Calculated properties

According to r2SCAN, GeLi2O4Sr (I-42m, tetragonal) has a magnetic moment per atom of 0.0 μB/atom. According to r2SCAN+rVV10, CsPd5S2Sn (P4/mmm, tetragonal) has a magnetic moment per atom of 0.0 μB/atom. According to r2SCAN, N3NaTi2 (Cmc21, orthorhombic) has a magnetic moment per atom of 0.0 μB/atom. At the r2SCAN level, BiS2Ta (P63/mmc, hexagonal) shows a magnetic moment per atom of 0.0 μB/atom. According to r2SCAN, AuCs (P63/mmc, hexagonal) has a magnetic moment per atom of 0.0 μB/atom. According to r2SCAN+rVV10, As2KRh2 (I4/mmm, tetragonal) has a magnetic moment per atom of 0.0 μB/atom. At the r2SCAN level, Ca2CuH6Rh (Fm-3m, cubic) shows a magnetic moment per atom of 0.0 μB/atom. According to r2SCAN, H6IrLiMg (F-43m, cubic) has a magnetic moment per atom of 0.0 μB/atom.